Formula & Symmetry & Theory & Calculated least direct gap [eV] \\
\hline
GaPON2 & P21, #4 & HSE & 5.91 \\